NbHf2Se2Te4 [P3m1, no. 156] by hybrid DFT (HSE06) (remark: doubtful: it includes the strain energy of another functional's geometry) => formation energy -0.99 eV/atom